DFT (r2SCAN) gives PtCu in P4mm a formation energy from the elements of -0.12 eV per atom.
DFT-PBEsol gives strontium pyrovanadate in C2/m a formation energy from the elements of -2.83 eV per atom.
HSE06+D3(BJ) gives ZrGe3S2Se6 in Pm a formation energy from the elements of -0.52 eV per atom.
r²SCAN+rVV10 predicts that Sn₂HgO₂Cl₂ in C2/m has a formation energy from the elements of -1.11 eV per atom.
RPA@r²SCAN predicts that GeSiO4 in Cmmm has a formation energy from the elements of -2.39 eV per atom.
DFT-PBEsol predicts that Y₂PdAg in P4/mmm has a formation energy from the elements of -0.60 eV per atom.
DFT (r2SCAN) gives Ba₂AlBiO₆ in Fm3̄m a formation energy from the elements of -2.49 eV per atom.
DFT-PBEsol predicts that CdZn₃SeTe₃ in R3m has a formation energy from the elements of -0.43 eV per atom.
DFT-PBEsol gives Sc4GaPS2 in P2/m a formation energy from the elements of -1.52 eV per atom.
DFT (r2SCAN) predicts that LaScGeO₅ in C2/c has a formation energy from the elements of -3.13 eV per atom.
revTPSS predicts that TiTaNi in Fmmm (remark: doubtful: it includes the strain energy of another functional's geometry) has a formation energy from the elements of -0.26 eV per atom.
PET-OMAD-S (machine-learned potential) gives Ag₃Cu in Pmm2 a formation energy from the elements of 0.09 eV per atom.
DFT (LDA) gives CaMgRh₂N₂ in Fmmm (remark: doubtful: it includes the strain energy of another functional's geometry) a formation energy from the elements of -0.62 eV per atom.
DFT-PBEsol gives PbGe₂Si₅ in R3m a formation energy from the elements of 0.18 eV per atom.
hybrid DFT (HSE06) predicts that Ir₂Si in Fm3̄m has a formation energy from the elements of -0.60 eV per atom.
PET-MAD-S 1.6 (machine-learned potential) gives FrCsAgInCl6 in F-43m a formation energy from the elements of -1.70 eV per atom.
DFT (LDA) predicts that ScAuO2 in R-3m has a formation energy from the elements of -2.50 eV per atom.
PET-OMat-S (machine-learned potential) predicts that SrAu₂ZnGa in I4̄m2 has a formation energy from the elements of -0.56 eV per atom.
SevenNet-0 (machine-learned potential) predicts that TiVGe in I4/mmm has a formation energy from the elements of -0.58 eV per atom.
PET-OMAD-S (machine-learned potential) gives La4Ga2Pb3Ge3 in C2 a formation energy from the elements of -0.51 eV per atom.
SG4 predicts that SrCaLa₂Cu in P4/mmm has a formation energy from the elements of 0.14 eV per atom.
DFT (LDA) gives Mg₄SSe₂Te in P4̄m2 (remark: doubtful: it includes the strain energy of another functional's geometry) a formation energy from the elements of -1.18 eV per atom.
DFT-PBEsol gives Mg2PdSi2 in P4/mbm a formation energy from the elements of -0.40 eV per atom.
r²SCAN+rVV10 predicts that ScRuCoP₂ in I4̄m2 has a formation energy from the elements of -0.98 eV per atom.
MACE-MPA-0 (machine-learned potential) gives SrPdP in I4₁md a formation energy from the elements of -1.00 eV per atom.
hybrid DFT (HSE06) predicts that Bi₂CrInO₆ in R3 has a formation energy from the elements of -1.49 eV per atom.
hybrid DFT (HSE06) gives ZnCuAl in Ama2 a formation energy from the elements of -0.10 eV per atom.
DFT (LDA) predicts that TaNbC2 in Pmmn has a formation energy from the elements of -0.68 eV per atom.
TM predicts that Li₃TaSSe₃ in R3m (remark: doubtful: it includes the strain energy of another functional's geometry) has a formation energy from the elements of -1.04 eV per atom.
r²SCAN+D3(BJ)-ATM gives Zr₂Te₄SeS in Pm a formation energy from the elements of -0.99 eV per atom.
r²SCAN-L predicts that NbIrAl₂ in P4/mmm has a formation energy from the elements of -0.67 eV per atom.
hybrid DFT (HSE06) predicts that NaSr₂LaSe₄ in P2/m has a formation energy from the elements of -2.08 eV per atom.